compound & case & theory & remark & mean travel of the anions relative to the cations [Å] & effective charge of an anion over its travel [e] \\
\hline
polar orthorhombic (Pca21) ZrO2 with Mg on 3.12% of the cation sites and Mo on 3.12% of the cation sites & stress-free, one quasi-random Zr30MgMoO64 cell, uniform polarization reversal with the polar and spacer layers swapping roles & r²SCAN+rVV10 & - & 0.558 & -1.98 \\
wurtzite AlN co-doped with Mg (16.7% of cation sites) and Ti (16.7% of cation sites) & (0001) film, -3% biaxial strain, Al32Mg8Ti8N48 SQS cell, homogeneous polarization switching via the h-BN-like structure & r²SCAN+rVV10 & - & 1.277 & -2.91 \\
cation–anion codoped Pca2₁ ZrO2 (Al on 6.25% of cation sites, H on 3.12% of anion sites) & fully relaxed, one Zr30Al2O62H2 SQS, uniform switching through the tetragonal P4_2/nmc structure & r²SCAN+rVV10 & - & 0.511 & -1.96 \\
cation-codoped polar orthorhombic HfO2 containing Sc (6.25% of cation sites) and W (3.12% of cation sites) & zero external stress, single Hf29Sc2WO64 SQS cell, concerted ferroelectric switching by O migration across the cation layers via Pbcm & r²SCAN+rVV10 & - & 0.692 & -2.04 \\
w-GaN:In with In at 16.7% of cation sites & (0001) film, -1% biaxial strain, Ga40In8N48 SQS cell, homogeneous polarization switching via the h-BN-like structure & r²SCAN+rVV10 & - & 1.328 & -2.94 \\
polar orthorhombic (Pca21) Hf0.5Zr0.5O2 with Ba on 3.12% of the cation sites and compensating vacancies on 1.56% of the O sites & (001) film at +3% biaxial strain, one quasi-random Zr16Hf15BaO63 cell, uniform polarization reversal with oxygen crossing the cation planes, through Pbcm & r²SCAN+rVV10 & - & 0.757 & -2.12 \\
wurtzite AlN co-doped with Sr (12.5% of cation sites) and Ge (12.5% of cation sites) & zero pressure, single Al36Sr6Ge6N48 SQS realization, uniform (no nucleation or domain walls) switching through the layered hexagonal structure & r²SCAN+rVV10 & - & 1.219 & -2.99 \\
vacancy-compensated Mg-doped Pca2₁ ZrO2, Mg on 6.25% of cation sites and vacancies on 3.12% of O sites & (111) film, 0% biaxial strain, Zr30Mg2O62 SQS cell, homogeneous polarization switching via the tetragonal phase & r²SCAN+rVV10 & the tetragonal structure is distorted & 0.481 & -1.98 \\
polar orthorhombic (Pca21) HfO2 with In on 6.25% of the cation sites and compensating vacancies on 1.56% of the O sites & (001) film at +2% biaxial strain, one quasi-random Hf30In2O63 cell, uniform polarization reversal through the tetragonal structure & r²SCAN+rVV10 & the tetragonal structure is no minimum here, so the path may pass by others & 0.503 & -1.87 \\
wurtzite AlN co-doped with Zn (25% of cation sites) and Ge (25% of cation sites) & zero pressure, single Al24Zn12Ge12N48 SQS realization, uniform (no nucleation or domain walls) switching through the layered hexagonal structure & r²SCAN+rVV10 & - & 1.248 & -2.97 \\
non-centrosymmetric orthorhombic Pca21 ZrO2 with S on 6.25% of the anion positions & tetragonal-phase-mediated homogeneous ferroelectric switching, Zr32O60S4 supercell, zero external stress & r²SCAN+rVV10 & the tetragonal structure is distorted & 0.730 & -1.95 \\
cation-codoped polar orthorhombic ZrO2 containing La (3.12% of cation sites) and V (3.12% of cation sites) & zero external stress, single Zr30LaVO64 SQS cell, concerted ferroelectric switching by O migration across the cation layers via Pbcm & r²SCAN+rVV10 & - & 0.756 & -2.03 \\
wurtzite GaN co-doped with Mg (16.7% of cation sites) and Hf (16.7% of cation sites) & (0001) film, +2% biaxial strain, Ga32Mg8Hf8N48 SQS cell, homogeneous polarization switching via the h-BN-like structure & r²SCAN+rVV10 & - & 1.107 & -3.08 \\
Pca2₁ ZrO2 with an uncompensated oxygen-vacancy concentration of 3.12% of the O sublattice & film normal (111), -2% biaxial strain, Zr32O62 supercell, collective polarization reversal through the tetragonal phase & r²SCAN+rVV10 & - & 0.655 & -1.98 \\
wurtzite ZnO with Na on 8.33% of the cation sites and Y on 8.33% of the cation sites & stress-free, one quasi-random Zn40Na4Y4O48 cell, uniform polarization reversal through the layered hexagonal structure & r²SCAN+rVV10 & - & 1.112 & -2.01 \\
vacancy-compensated Be-doped Pca2₁ ZrO2, Be on 3.12% of cation sites and vacancies on 1.56% of O sites & (111) film, +2% biaxial strain, Zr31BeO63 SQS cell, homogeneous polarization switching via the tetragonal phase & r²SCAN+rVV10 & - & 0.470 & -1.96 \\
wurtzite AlN co-doped with Be (16.7% of cation sites) and Ti (16.7% of cation sites) & zero pressure, single Al32Be8Ti8N48 SQS realization, uniform (no nucleation or domain walls) switching through the layered hexagonal structure & r²SCAN+rVV10 & - & 1.107 & -2.97 \\
vacancy-compensated Tb-doped Pca2₁ ZrO2, Tb on 6.25% of cation sites and vacancies on 1.56% of O sites & zero external stress, single Zr30Tb2O63 SQS cell, concerted ferroelectric switching by O migration across the cation layers via Pbcm & r²SCAN+rVV10 & - & 0.733 & -2.01 \\
vacancy-compensated Er-doped Pca2₁ ZrO2, Er on 6.25% of cation sites and vacancies on 1.56% of O sites & (001) film, 0% biaxial strain, Zr30Er2O63 SQS cell, homogeneous polarization switching via the tetragonal phase & r²SCAN+rVV10 & - & 0.532 & -1.97 \\
polar orthorhombic (Pca21) HfO2 with Sn on 6.25% of the cation sites & (001) film at -2% biaxial strain, one quasi-random Hf30Sn2O64 cell, uniform polarization reversal through the tetragonal structure & r²SCAN+rVV10 & - & 0.594 & -2.01 \\
Pca2₁ Hf0.5Zr0.5O2 with an uncompensated oxygen-vacancy concentration of 1.56% of the O sublattice & film orientation (111), biaxial strain -2%, one Hf16Zr16O63 SQS, switching path: uniform, via Pbcm, oxygen through the cation planes & r²SCAN+rVV10 & - & 0.653 & -2.03 \\
polar orthorhombic (Pca21) HfO2 with Y on 6.25% of the cation sites and compensating vacancies on 1.56% of the O sites & (111) film at -1% biaxial strain, one quasi-random Hf30Y2O63 cell, uniform polarization reversal through the tetragonal structure & r²SCAN+rVV10 & - & 0.547 & -1.95 \\
vacancy-compensated La-doped Pca2₁ Hf0.75Zr0.25O2, La on 6.25% of cation sites and vacancies on 1.56% of O sites & fully relaxed, one Hf23Zr7La2O63 SQS, uniform switching through the tetragonal P4_2/nmc structure & r²SCAN+rVV10 & the tetragonal structure is distorted & 0.524 & -1.95 \\
polar orthorhombic (Pca21) HfO2 with Sc on 6.25% of the cation sites and compensating vacancies on 1.56% of the O sites & (111) film at +3% biaxial strain, one quasi-random Hf30Sc2O63 cell, uniform polarization reversal with the polar and spacer layers swapping roles & r²SCAN+rVV10 & - & 0.448 & -1.92 \\